When a Zn atom (bonded to 4 O; 3.37 Å from the defect) at interstitial H (charge -1; as a hydroxyl; nearest metals Ga at 2.3 Å, Zn at 2.4 Å, Zn at 2.5 Å, Zn at 2.5 Å and In at 3.1 Å) in amorphous InGaZnO_x (In/Ga/Zn molar ratio 1/1/2) is calculated with DFT-r2SCAN (remark: not checked against measurements; a learned potential made the glass; it may ionize in a larger cell; metals trap two of the electrons, and in HSE06 such forms are almost never as stable as charge +1; without the cell's charged background, about 0.2 eV higher per unit of positive charge; with the core hole its sign may differ), the initial-state chemical shift of the Zn 1s binding energy from its mean in the defect-free film is 0.19 eV and the initial-state Zn 1s core-level shift (CLS) from the same atom's binding energy in the pristine structure is 0.00 eV.

When a Zn atom (bonded to 4 O and 1 H; to 5 O without the defect; 1.83 Å from the defect) at an O vacancy holding two H (charge +2; as one H on metal and a hydroxyl; the missing O was bonded to 1 In, 1 Ga and 1 Zn; nearest metals Zn at 1.9 Å, Ga at 2.0 Å, In at 2.5 Å, Ga at 2.7 Å and Ga at 3.1 Å) in amorphous InGaZnO4 (a-InGaZnO4) is calculated with LAK on r²SCAN geometries (remark: such values missed their lab check; a learned potential made the glass), the ⁶⁷Zn NMR quadrupolar coupling parameter C_Q is -22.3 MHz.